First-principles data

| Compound | Symmetry | Functional | Result |
|---|---|---|---|
| Cr₄OF₁₁ | C2, no. 5 | r²SCAN+U | O local moment -0.38 μ_B |
| Cs₂Cu₃VF₁₂ | Cm, no. 8 | r²SCAN+U | average Bader volume of Cs 37.9 Å^3; average Bader volume of Cu 9.0 Å^3; average Bader volume of V 6.4 Å^3; average Bader volume of F 14.5 Å^3 |
| MgPtAg₂ | P4/mmm, no. 123 | DFT-r2SCAN | magnesium electric field gradient (V_zz) 1.19 ×10²¹ V/m²; EFG asymmetry (Mg) 0.00; unsigned quadrupole coupling constant (QCC) of Mg 5.73 MHz; highest Mg NQR frequency 1.72 MHz; silver electric field gradient (V_zz) 8.28 ×10²¹ V/m²; EFG asymmetry (Ag) 0.56 |
| Cd(XeF₂)(BF₄)₂ | P2₁/c, no. 14 | r²SCAN+rVV10 | ratio of bulk to shear moduli (K/G) 2.00; longitudinal speed of sound 3.29 km/s; transverse sound velocity 1.80 km/s; average sound velocity 2.01 km/s; Debye temperature (Θ_D) 251 K; κ_ph,min 0.67 W/(m·K) |
| lutetium oxysulfide (Lu₂O₂S) | P3̄m1, no. 164 | DFT-r2SCAN | Bader partial charge averaged over Lu sites 2.13 e; Bader partial charge averaged over O sites -1.42 e; Bader partial charge averaged over S sites -1.41 e |
| SrRhZn11 | C2/m | DFT-r2SCAN | worst-axis ρ_0λ 21.1 ×10⁻¹⁶ Ω m² |
| Mn₂ZrO₆ | C2/m, no. 12 | r²SCAN+U | energy above hull (E_hull) 76 meV per atom; mass per unit volume 5.04 g cm⁻³ |
| NaLiHgBr₄ | Imma, no. 74 | r²SCAN+rVV10 | cell volume per atom 28 Å^3/atom |
| NbMo₄Cr | P4/mmm, no. 123 | DFT-r2SCAN | real permittivity ε′ at 633 nm -2.4; imaginary permittivity ε″ at 633 nm 32 |
| InGa5 | P4/mmm | DFT-r2SCAN | heat of formation 0.1 eV/atom |
| nickel phosphorus trisulfide (NiPS₃) | C2/m, no. 12 | r²SCAN+rVV10 | pressure coefficient of the band gap dE_g/dP -29.5 meV/GPa; theoretical V(dE_g/dV) 0.89 eV; theoretical volume deformation potential of the minimum direct band gap 1.02 eV; logarithmic derivative of the magnetic moment with respect to volume 0.10; bulk modulus of elasticity 30.1 GPa |
| C₁₄H₁₃NOS | P2₁, no. 4 | r²SCAN+rVV10 | average Bader volume of C 10.3 Å^3; average Bader volume of H 6.2 Å^3; average Bader volume of O 15.7 Å^3; average Bader volume of N 15.7 Å^3; average Bader volume of S 24.8 Å^3 |
| Y₈PtCu₂ | C2/m, no. 12 | DFT-r2SCAN | Y 4d PDOS per atom integrated over occupied states 2.1; yttrium 4d band centre (filled states only, Fermi level at zero) -1.42 eV; Pt 5d PDOS per atom integrated over occupied states 8.9; platinum 5d band centre (filled states only, Fermi level at zero) -3.73 eV; Cu 3d PDOS per atom integrated over occupied states 9.6; copper 3d band centre (filled states only, Fermi level at zero) -3.25 eV |
| Tl₅CrSe₄ | C2/m, no. 12 | r²SCAN+rVV10 | total DOS at the Fermi energy calculated with SOC 0.05 per eV per atom |
| SrIr₆Ge₃Si | P6̄m2, no. 187 | DFT-r2SCAN | total DOS at the Fermi energy calculated with SOC 0.32 per eV per atom |
| YRu₂Ge₂B | P4/mmm, no. 123 | DFT-r2SCAN | average Bader volume of Y 15.3 Å^3; average Bader volume of Ru 16.5 Å^3; average Bader volume of Ge 18.0 Å^3; average Bader volume of B 8.8 Å^3 |